When interstitial H in loosely packed, low-density amorphous InGaZnO<sub>4</sub> (5.53 g/cm³) (168-atom model no. 1, E<sub>F</sub> = E<sub>CBM</sub>, chemical potential from ½H<sub>2</sub>) is calculated with HISS (remark: a learned potential made the glass; not checked against measurements), the formation energy of the most favorable site in the +1 charge state is -0.54 eV and the formation energy at the most stable site in charge state -1 (hydride only at charge -1) is 0.39 eV. We ran r2SCAN+rVV10 on the reaction O-H* + O-Hf(OMe)3* → (O)2Hf(OMe)2* + MeOH (later ligand exchange; following O-H* + Hf(OMe)4 → O-Hf(OMe)3* + MeOH; the grafted Hf is bonded to one O and two OH of the surface) on amorphous SiO2 with 4.1 OH per nm² (1.45 nm² cell) (remark: one patch of a glass that a learned potential made) and found that its ZPE correction to the barrier is -0.10 eV and its difference in zero-point energy between the separated products and the reactant state (products minus reactant) is -0.02 eV.